The (11-20) surface of rhombohedral Sr2AuN (strontium gold nitride) (R-3m) (3.8 Å film) was studied in HISS, where its E_vac − E_VBM equals 3.27 eV.

Si at the Ga position (Si_Ga) in tetragonal CuGa4AlTe8 (copper gallium aluminum telluride) (P-42m) (1 in 8) was studied in TM (remark: doubtful), where its net spin magnetic moment per cell equals 0.393 μ_B and its largest local magnetic moment (spin contribution) equals 0.044 μ_B.

Within DFT (PBEsol), Bi at the Se position (Bi_Se) in a sheet of Th2S2SeH2 (1 in 4) is found to have a net spin magnetic moment per cell of 1 μ_B and a largest local magnetic moment (spin contribution) of 0.284 μ_B.

A neutral B interstitial in Ir7In (Fm-3m) (32-atom cell) was studied in LAK, where its density of states within about 0.4 eV of the Fermi energy equals 0.706 states/eV per atom.

Within HISS, a tetragonal intermetallic Hf3RuPd2(110) slab (P4/mmm) (9.0 Å film) is found to have a calculated E_g of 0.00 eV.

A neutral Y antisite on the Sn site (Y_Sn) in cubic intermetallic YAl4Sn (F-43m) (48-atom cell, from the pure elements) was studied in HSE06 hybrid DFT (remark: doubtful: it includes the strain energy of another functional's geometry), where its E_form equals -2.55 eV.

The (100) surface of monoclinic InGa5N6 (indium gallium nitride) (C2) (4.9 Å film) was studied in HSE06 hybrid DFT, where its average nearest-neighbour interatomic distance equals 1.882 Å, its slab thickness between the outermost nuclei equals 3.501 Å and its minimum nearest-neighbour distance equals 1.839 Å.

triclinic ordered Al0.625In0.25Ga0.125Sb0.5As0.5 (P1) was studied in HSE06 hybrid DFT, where its ΔH_mix relative to Al5Ga3Sb4As4 (Cm) and Al5In3Sb4As4 (Cm) equals 3.352 meV/atom.

Within HSE12, an orthorhombic HgGeSe(110) slab (Pmn2_1) (9.9 Å film) is found to have an EA of 4.13 eV.

Within DFT (PBEsol), orthorhombic intermetallic CoRu2PtNi3 (Imm2) is found to have a ΔH_f of 0.09 eV atom⁻¹.

Within DFT (PBEsol), a neutral Ni vacancy (V_Ni) in cubic intermetallic ScNi4Zn (F-43m) (24-atom cell) is found to have a density of states within about 0.4 eV of the Fermi energy of 0.840 states/eV per atom.

Zn at the Al position (Zn_Al) in orthorhombic intermetallic CoNi3Al4 (Cmmm) (4.17% Zn) was studied in HSE06 hybrid DFT (remark: doubtful), where its net spin magnetic moment per cell equals 11.79 μ_B.

Within SevenNet-l3i5 (machine-learned potential), orthorhombic K2Au2ZrTe4 (potassium gold zirconium telluride) (C222) is found to have a maximum zone-centre phonon frequency ω_max of the modelled cell of 206.8 cm-1.

Within SevenNet-0 (machine-learned potential), tetragonal EuIn2Ir4Ge4 (europium indium iridium germanide) (I-42m) is found to have a volume per atom of 19.7 Å3/atom.

The (100) surface of tetragonal MgLaRhSi2 (magnesium lanthanum rhodium silicide) (I-4m2) (4.1 Å film) was studied in HSE06 hybrid DFT, where its density of states within about 0.2 eV of the Fermi energy equals 0.546 states/eV per atom.

Within HSE06 hybrid DFT, stibnite (antimony sulfide) is found to have a calculated largest energy gap near the Fermi level of 1.828 eV and a calculated HOMO-LUMO energy gap ΔE_HL of 1.828 eV. As measured, it has a band gap of 1.7 eV (antimonite).

Within HSEsol, the (010) surface of monoclinic BaCuBiSe3 (barium copper bismuth selenide) (P2_1/m) (4.2 Å film) is found to have an E_vac − E_VBM of 4.91 eV.

Within r²SCAN+D4, monoclinic Ba2Ca7Se3Te6 (Cm) (remark: doubtful: it includes the strain energy of another functional's geometry) is found to have a ΔH_f of -2.04 eV atom⁻¹.

Within DFT-LDA, Nb2WMo (F-43m) is found to have a density of states within about 0.2 eV of the Fermi energy of 0.621 states/eV per atom and a mean Fermi speed of 7.796 10⁵ m/s.

A (0001) film of intermetallic CoNi3Cu2 (about 12 Å thick) was studied in DFT (PBEsol), where its workfunction equals 5.32 eV.

Within HSE06 hybrid DFT, the (100) surface of NiTa2O6 (P42/mnm) (9.5 Å film) is found to have a largest local magnetic moment (spin contribution) of 1.748 μ_B.

The (110) surface of Ca3SiO4Br2 (P-1) (8.8 Å film) was studied in PBEsol+D3 (remark: doubtful: it includes the strain energy of another functional's geometry), where its surface energy per unit area equals 0.91 J m⁻².

Within HSE12, a neutral In-on-Rh antisite in Zr2Rh2In (P4/mbm) (30-atom cell) is found to have a density of states within about 0.4 eV of the Fermi energy of 0.422 states/eV per atom.

A neutral Ti vacancy (Vac_Ti) (12-fold site) in rhombohedral intermetallic Ti5V8 (R-3m) (52-atom cell) was studied in HSE06 hybrid DFT, where its density of states within about 0.4 eV of the Fermi energy equals 1.195 states/eV per atom.

tetragonal intermetallic Rh3Ni4 (I4/mmm) was studied in r2SCAN meta-GGA, where its unit cell dimension a equals 2.614 Å, its c equals 24.94 Å, its mass density equals 10.59 g/cm^3, its average nearest-neighbour interatomic distance equals 2.519 Å and its minimum nearest-neighbour distance equals 2.475 Å.

trigonal SrRhO6At (P312) was studied in PET-MAD-S 1.6 (machine-learned potential), where its bulk modulus K equals 92 GPa.

A neutral Zn vacancy (V_Zn) in orthorhombic BaCaZnTe3 (barium calcium zinc telluride) (Cmcm) (36-atom cell) was studied in DFT (PBEsol) (remark: doubtful: the moment doesn't fit the electron count, so bands are partly filled on this k-mesh), where its net spin magnetic moment per cell equals 0.704 μ_B and its largest local magnetic moment (spin contribution) equals 0.118 μ_B.

Within r²SCAN+D3(BJ)-ATM, the (010) surface of orthorhombic TaVWSi6 (tantalum vanadium tungsten silicide) (Fmm2) (11.9 Å film) is found to have a density of states within about 0.2 eV of the Fermi energy of 0.476 states/eV per atom.

Within HISS, tetragonal ordered SrZn2In0.5Al1.5 (P-4m2) is found to have a density of states within about 0.4 eV of the Fermi energy of 0.312 states/eV per atom.

Within vdW-DF3-opt2, a tetragonal intermetallic TiRhCu(110) slab (I4mm) (6.7 Å film) is found to have a density of states within about 0.2 eV of the Fermi energy of 0.851 states/eV per atom.

Ag at the Pb position (Ag_Pb) (site 1 of 2) in monoclinic Pb3S2Te (C2/c) (1 in 18) was studied in r²SCAN+rVV10 (remark: doubtful), where its energy of substitution equals 1.23 eV.

rhombohedral intermetallic Y2Hf2Ir3 (R-3m) was studied in DFT (PBEsol), where its lowest Γ-point phonon frequency excluding acoustic modes (imaginary reported as negative) equals 82.85 cm-1.